Simulation summary

Ni3Y (R-3m, no. 166) was studied in r²SCAN, for the best-conducting or the mean polarisation, where its E_pl of the lowest plasmon mode (best-conducting or average polarization) equals 10.35 eV.
Within r²SCAN, for the best-conducting or the mean polarisation, Ba3Nb16O23 (Cmmm, no. 65) (remark: above a zero of ε1 at 0.63 eV that is too damped to count) is found to have an E_pl of the lowest plasmon mode (best-conducting or average polarization) of 13.20 eV.
Within PBEsol, for the best-conducting or the mean polarisation, RbNi4As3 (P4/mmm) (wavelength: 633, thickness: 10) (remark: above a zero of ε1 at 3.75 eV that is too damped to count) is found to have an E_pl of the lowest plasmon mode (best-conducting or average polarization) of 13.57 eV.
Ge5La8Te (I-4, no. 82) was studied in r²SCAN, for the best-conducting or the mean polarisation (remark: above a zero of ε1 at 0.58 eV that is too damped to count), where its E_pl of the lowest plasmon mode (best-conducting or average polarization) equals 13.35 eV.
CuNbTe2 (P2_1/m, no. 11) was studied in r²SCAN, for the best-conducting or the mean polarisation (remark: above a zero of ε1 at 0.63 eV that is too damped to count), where its E_pl of the lowest plasmon mode (best-conducting or average polarization) equals 18.21 eV.
Fe2Zn3 (I4/mmm) was studied in r²SCAN, for the best-conducting or the mean polarisation (remark: above a zero of ε1 at 4.85 eV that is too damped to count), where its E_pl of the lowest plasmon mode (best-conducting or average polarization) equals 14.38 eV.
Ho2Hg (Pnma) was studied in r²SCAN, for the best-conducting or the mean polarisation (remark: above a zero of ε1 at 0.16 eV that is too damped to count), where its E_pl of the lowest plasmon mode (best-conducting or average polarization) equals 13.20 eV.
C4Hf4Zr (I4/m, no. 87) was studied in r²SCAN, for the best-conducting or the mean polarisation (remark: above a zero of ε1 at 0.94 eV that is too damped to count), where its E_pl of the lowest plasmon mode (best-conducting or average polarization) equals 20.24 eV.